Relaxed structures from a DFT study of Ca on Al's site next to La on Al's site in Al2O3 (R-3c)

They can include metastable forms, forms that only their symmetry keeps from distorting, and reference structures, such as a clean host or a free molecule. Many lattices were held, and may come from another functional. Learned potentials proposed many of the starting structures, and made any amorphous part.

A supercell with the defect (74 Al, 1 Ca, 1 La and 114 O atoms, net moment 1 μB), relaxed in HSE06:
190
Lattice="4.7596 10.9917 -4.3321 7.1393 -9.6178 -4.3321 -11.8989 -1.374 -4.3321" pbc="T T T"
Al 0.01 0 -11.081
Al 0.008 -2.758 -10.615
Al -2.368 1.36 -10.606
Al 2.385 1.368 -10.577
O -3.132 -5.404 -9.753
O -0.917 -4.142 -9.779
O -3.082 -2.9 -9.813
O 1.651 -2.842 -9.759
O -0.677 -1.27 -9.777
O 4.041 -1.246 -9.755
O -3.218 -0.069 -9.832
O 6.229 0.007 -9.774
O -0.71 1.271 -9.771
O -3.097 2.877 -9.777
O -3.12 5.38 -9.756
O 1.468 0.005 -9.747
O 4.042 1.267 -9.749
O 1.657 2.835 -9.732
O -0.928 4.102 -9.741
Al -2.282 -1.416 -8.975
Al -4.753 2.811 -8.951
Al -4.786 -5.532 -8.904
Al -0.002 -5.486 -8.905
Al 2.39 -1.362 -8.908
Al 7.138 -1.366 -8.91
Al 0.006 2.745 -8.903
Al 4.763 2.747 -8.895
Al -2.424 6.858 -8.901
Al -2.418 -4.189 -8.473
Al -4.769 -8.267 -8.425
Al 2.386 -4.108 -8.425
Al -0.002 0.018 -8.424
Al 4.772 0.008 -8.417
Al 9.509 0.007 -8.427
Al -2.387 4.143 -8.42
Al 2.384 4.091 -8.418
Al -4.766 8.269 -8.42
La -4.67 -0.078 -7.86
O -1.554 -2.73 -7.72
O -1.687 -0.042 -7.664
O -3.837 -9.625 -7.585
O -6.413 -8.367 -7.595
O -1.664 -8.353 -7.564
O -4.041 -6.815 -7.571
O 0.722 -6.758 -7.598
O -6.233 -5.526 -7.593
O -1.467 -5.512 -7.585
O 3.297 -5.469 -7.559
O -4.046 -4.367 -7.581
O 0.728 -4.235 -7.587
O 5.498 -4.227 -7.58
O -6.383 -2.622 -7.595
O 3.119 -2.628 -7.596
O 7.871 -2.638 -7.599
O -3.539 -1.927 -7.61
O 0.941 -1.373 -7.599
O 5.678 -1.39 -7.609
O 10.444 -1.366 -7.606
O -6.8 -0.088 -7.564
O 3.122 -0.11 -7.583
O 7.859 -0.116 -7.602
O 0.739 1.486 -7.574
O 5.497 1.492 -7.582
O 10.273 1.483 -7.618
O -3.84 1.877 -7.575
O 3.309 2.745 -7.58
O 8.069 2.731 -7.589
O -6.213 2.758 -7.589
O -1.397 2.811 -7.577
O 0.753 4.013 -7.565
O 5.479 4.023 -7.596
O -4.053 4.163 -7.609
O -6.42 5.624 -7.591
O -1.657 5.62 -7.568
O 3.113 5.597 -7.581
O -3.832 6.919 -7.58
O -6.409 8.135 -7.596
O -1.643 8.154 -7.601
O -4.031 9.737 -7.567
O 0.917 6.826 -7.504
Al 9.522 -2.741 -6.772
Al -7.151 -6.887 -6.744
Al -2.389 -6.885 -6.728
Al 2.366 -6.845 -6.726
Al -4.782 -2.957 -6.673
Al 0.099 -2.754 -6.698
Al 4.763 -2.751 -6.745
Al 2.396 1.372 -6.737
Al 7.142 1.367 -6.665
Al -7.228 1.453 -6.71
Al -2.282 1.475 -6.729
Al -0.011 5.477 -6.714
Al 4.76 5.498 -6.742
Al -4.764 5.568 -6.743
Al -2.381 9.625 -6.734
Al -4.769 -5.573 -6.252
Al -0.014 -5.498 -6.259
Al 4.757 -5.506 -6.252
Al -7.224 -1.362 -6.265
Al 2.391 -1.378 -6.259
Al 7.136 -1.385 -6.278
Al -9.567 2.753 -6.259
Al 0.039 2.771 -6.254
Al 4.779 2.76 -6.257
Al -4.713 2.863 -6.255
Al -2.371 6.886 -6.252
Al 7.142 6.873 -6.266
Al 2.38 -9.595 -6.247
Al 2.364 6.863 -6.242
Ca -2.335 -1.388 -5.799
O -5.45 -1.421 -5.555
O 6.35 0.061 -5.476
O -3.308 0.417 -5.478
O -5.709 1.399 -5.493
O 6.422 2.71 -5.458
O 4.032 -9.729 -5.443
O 1.642 -8.131 -5.413
O 6.4 -8.149 -5.438
O -0.92 -6.874 -5.416
O 3.831 -6.873 -5.413
O -3.115 -5.677 -5.401
O 1.64 -5.62 -5.42
O 6.402 -5.629 -5.413
O -5.589 -4.088 -5.427
O -0.737 -3.999 -5.427
O 4.057 -4.025 -5.413
O 1.565 -2.82 -5.436
O 6.223 -2.762 -5.419
O -8.072 -2.74 -5.41
O -10.252 -1.48 -5.391
O -0.354 -1.504 -5.376
O 4.031 -1.507 -5.425
O -7.906 0.126 -5.364
O 1.696 0.133 -5.417
O -10.459 1.366 -5.413
O -0.914 1.379 -5.425
O 3.83 1.387 -5.434
O 1.658 2.643 -5.405
O -7.905 2.654 -5.41
O -3.075 2.777 -5.381
O -0.709 4.248 -5.403
O 4.028 4.242 -5.414
O -5.495 4.27 -5.407
O -3.302 5.543 -5.4
O 1.466 5.492 -5.391
O 6.201 5.524 -5.431
O -0.731 6.764 -5.412
O 4.022 6.772 -5.431
O 1.648 8.366 -5.434
O 6.414 8.352 -5.411
O 3.829 9.621 -5.44
O -3.482 -3.058 -5.327
Al 4.754 -8.249 -4.577
Al 2.417 -4.162 -4.577
Al -9.542 0.005 -4.55
Al 0.072 0.03 -4.552
Al 4.712 -0.015 -4.623
Al 2.38 4.127 -4.568
Al -2.361 4.194 -4.553
Al 4.756 8.253 -4.587
Al -2.377 -4.215 -4.541
Al -4.822 0.058 -4.543
Al 2.377 -6.895 -4.083
Al 4.766 -2.757 -4.098
Al 0.059 -2.745 -4.071
Al -7.183 1.385 -4.084
Al -2.428 1.45 -4.105
Al 2.399 1.376 -4.085
Al 0.011 5.504 -4.086
Al 4.757 5.505 -4.098
Al -4.753 -2.826 -4.039
O 3.101 -5.4 -3.258
O 0.93 -4.125 -3.251
O -1.659 -2.84 -3.305
O -4.015 -1.259 -3.328
O 3.223 -0.071 -3.265
O -6.224 0.011 -3.269
O -1.5 -0.016 -3.349
O 3.106 5.389 -3.256
O 3.124 -2.877 -3.238
O 0.734 -1.264 -3.186
O -4.06 1.289 -3.227
O 0.727 1.261 -3.249
O -1.651 2.871 -3.235
O 3.051 2.892 -3.237
O 0.902 4.128 -3.237
Al -2.378 -1.369 -2.413
Al 2.368 -1.406 -2.392
Al -0.011 2.744 -2.404
Al 0.016 -0.008 -1.915
